Calculated properties

Compound, Symmetry, Functional, Result
Ta3AsP6O24, R3, r²SCAN, bulk modulus 54.7 GPa
orthorhombic Hg₃SeS₂, Cmc2₁, r²SCAN+rVV10, elastic constant C11 76.7 GPa; elastic constant C12 52.1 GPa; elastic constant C13 44.9 GPa; elastic constant C22 75.2 GPa; elastic constant C23 45.1 GPa; elastic constant C33 88.4 GPa
tetragonal YCu₄P₃, P4/nmm, r²SCAN, ΔE_f -0.5 eV atom⁻¹
monoclinic LiBi₂PaO₆, P2₁/c, r²SCAN, cell volume per atom 16 Å^3/atom
ZrVTe4, P2/m, r²SCAN+rVV10, number of 4d electrons per zirconium atom in filled states 2.9; number of 3d electrons per vanadium atom in filled states 3.8; E_F-referenced center of mass of the occupied V 3d partial DOS -1.60 eV; number of 5s electrons per tellurium atom in filled states 1.8; E_F-referenced center of mass of the occupied Te 5s partial DOS -10.95 eV; number of 5p electrons per tellurium atom in filled states 4.3
triclinic MgTi₂O₄, P1, r²SCAN+U, nearest-neighbour bond length d(Ti–O) 1.92 Å; nearest-neighbour bond length d(Mg–O) 1.95 Å
orthorhombic Co₆Ge₂B, Amm2, r²SCAN, worst-axis resistivity scaling figure of merit ρ_0 × λ 74.3 ×10⁻¹⁶ Ω m²
tetragonal K₂YbMgP₂, P-4m2, r²SCAN shifted to the HSE06 gap+SOC, n(E ⊥ c) at 589 nm 2.33; refractive index n_c at 589 nm 2.37